First-principles data

tetragonal Cu8Ni4Fe3AlS16 (I-42m, tetragonal)
functional: r2SCAN
E_f: -0.50 eV atom⁻¹

rhombohedral Ag2Mn(CO3)2 (R-3, rhombohedral)
functional: r2SCAN+U+rVV10
E_f: -1.30 eV atom⁻¹

monoclinic ScHf2Pb2N2 (P2/m, monoclinic)
functional: r2SCAN
E_f: -1.15 eV atom⁻¹

triclinic La7Cu8GaO16 (P-1, triclinic)
functional: r2SCANh
E_f: -2.36 eV atom⁻¹

orthorhombic K12Ir4O17 (Pmm2, orthorhombic)
functional: r2SCAN
E_f: -1.36 eV atom⁻¹

AgHg4Cd6InTe6Se6 (P1), no spin
functional: r2SCAN+rVV10
E_f: -0.43 eV atom⁻¹

cubic Zr3AlN (Pm-3m, cubic)
functional: r2SCAN
E_f: -0.96 eV atom⁻¹

Ta2Pt (P4/nmm)
functional: r2SCAN
E_f: -0.47 eV atom⁻¹